Simulation summary

[PBEsol on HSE06 geometries] rutile titanium dioxide [#136], Mo-on-Ti substitution, charge +1, spin 1/2, about Cs symmetry, nucleus: Ti with 6 O at 1.94 to 2.01 Å, 3.6 Å from the atom with the most spin, mean of 2 alike (remark: not checked against measurements; its structure isn't quite that of the measured centre): quadrupole coupling eQVzz/h of ⁴⁷Ti = -16.1 MHz